Formula & Symmetry & Theory & Remark & Result \\
\hline
Ba4SbBr5 & C2/m & mBEEF & - & orientationally averaged effective hole mass (harmonic average) 1.866 m0 \\
Mg2HfGeO6 & R3, No. 146 & TM & doubtful: the cell isn't fully relaxed & orientationally averaged effective hole mass (harmonic average) 1.677 m0; enthalpy of mixing ΔH_mix from the R-3 end members MgGeO3 and MgHfO3 30.04 meV per atom \\